{"compound": "clean (-111) face of HfO2 in the monoclinic phase", "system": "surface O atom (bonded to H and 2 Hf; 0.1 Å above the adsorbate-free surface's top heavy atom) beside reacted H2S (split into SH (on Hf) and H (on O)), adsorbed at an areal density of 0.76/nm²", "method": "r2SCAN on r2SCAN+rVV10 geometries", "remark": "other products may be lower", "ground-state Bader charge of O [e]": -1.32, "Bader charge on O in the core-hole state, including the charge of the hole [e]": -0.82}
{"compound": "hydroxylated α-Al2O3(0001) surface with 15.3 bridging OH groups per nm²", "system": "surface O atom (bonded to 2 Al, and to Si of the adsorbate; accepting an H bond from O; 0.1 Å above the adsorbate-free surface's top heavy atom) beside the adsorbed product of the step O-H* + SiH2(NHtBu)2 → O-SiH2(NHtBu)* + tBuNH2, adsorbed at an areal density of 0.73/nm²", "method": "r2SCAN on r2SCAN+rVV10 geometries", "remark": "the product may have lower forms", "ground-state Bader charge of O [e]": -1.64, "Bader charge on O in the core-hole state, including the charge of the hole [e]": -0.94}
{"compound": "α-cristobalite SiO2(101) surface with 4.9 single silanol groups per nm²", "system": "surface O atom (bonded to Si; accepting an H bond from N, accepting an H bond from O; 0.5 Å below the adsorbate-free surface's top heavy atom) beside reacted Zr(NEt2)4 (turned into C16H42N4Zr (with H2 from the slab, on O)), adsorbed at an areal density of 0.61/nm²", "method": "r2SCAN on r2SCAN+rVV10 geometries", "remark": "other products may be lower", "ground-state Bader charge of O [e]": -1.53, "Bader charge on O in the core-hole state, including the charge of the hole [e]": -0.86}